DFT results

Crystal	Space group	Method	Result
Ca8AlSn2	Immm	DFT (r2SCAN)	absorptive part of the interband relative permittivity at 3 eV 9.6; absorptive part of the interband relative permittivity at 5 eV 4.3
Pt2AgB	R-3m	DFT (r2SCAN)	absorptive part of the interband relative permittivity at 3 eV 10; absorptive part of the interband relative permittivity at 5 eV 7.4
CeAuSb	P63/mmc	r2SCAN+rVV10	absorptive part of the interband relative permittivity at 3 eV 15; absorptive part of the interband relative permittivity at 5 eV 8.7
ScTi2N	Cmmm	DFT (r2SCAN)	absorptive part of the interband relative permittivity at 3 eV 8.7; absorptive part of the interband relative permittivity at 5 eV 8.7
La5Pd5Ag2	C2/m	DFT (r2SCAN)	absorptive part of the interband relative permittivity at 3 eV 11; absorptive part of the interband relative permittivity at 5 eV 6.6
Mg4Pd2Sn3	C2/m	DFT (r2SCAN)	absorptive part of the interband relative permittivity at 3 eV 14; absorptive part of the interband relative permittivity at 5 eV 5.1
Ba2Pd5As4	Fmmm	DFT (r2SCAN)	absorptive part of the interband relative permittivity at 0.5 eV 34; absorptive part of the interband relative permittivity at 0.75 eV 29; absorptive part of the interband relative permittivity at 1 eV 31; absorptive part of the interband relative permittivity at 1.25 eV 21; absorptive part of the interband relative permittivity at 1.5 eV 12; absorptive part of the interband relative permittivity at 2 eV 12
Heusler Ni2HfAl	Fm-3m	DFT (r2SCAN)	absorptive part of the interband relative permittivity at 3 eV 14; absorptive part of the interband relative permittivity at 5 eV 15
SrNi4Ga2	I4/mcm	DFT (r2SCAN)	absorptive part of the interband relative permittivity at 3 eV 9.0; absorptive part of the interband relative permittivity at 5 eV 5.9
Sc3Ru4In	R-3m	DFT (r2SCAN)	absorptive part of the interband relative permittivity at 0.5 eV 146; absorptive part of the interband relative permittivity at 0.75 eV 76; absorptive part of the interband relative permittivity at 1 eV 39; absorptive part of the interband relative permittivity at 1.25 eV 20; absorptive part of the interband relative permittivity at 1.5 eV 12; absorptive part of the interband relative permittivity at 2 eV 8.7
Sc4PdIn12	Im-3m	DFT (r2SCAN)	absorptive part of the interband relative permittivity at 3 eV 17; absorptive part of the interband relative permittivity at 5 eV 6.0
La3AuGa2	P4/mmm	DFT (r2SCAN)	absorptive part of the interband relative permittivity at 3 eV 8.6; absorptive part of the interband relative permittivity at 5 eV 7.3
MgRuB	Fddd	DFT (r2SCAN)	absorptive part of the interband relative permittivity at 3 eV 12; absorptive part of the interband relative permittivity at 5 eV 11
La6CuZn5	Immm	DFT (r2SCAN)	absorptive part of the interband relative permittivity at 3 eV 8.1; absorptive part of the interband relative permittivity at 5 eV 7.0
Ca2Au3Zn5	P-4m2	DFT (r2SCAN)	absorptive part of the interband relative permittivity at 0.5 eV 88; absorptive part of the interband relative permittivity at 0.75 eV 74; absorptive part of the interband relative permittivity at 1 eV 35; absorptive part of the interband relative permittivity at 1.25 eV 24; absorptive part of the interband relative permittivity at 1.5 eV 16; absorptive part of the interband relative permittivity at 2 eV 14
BaRhZnIn2	P4/mmm	DFT (r2SCAN)	absorptive part of the interband relative permittivity at 3 eV 12; absorptive part of the interband relative permittivity at 5 eV 5.5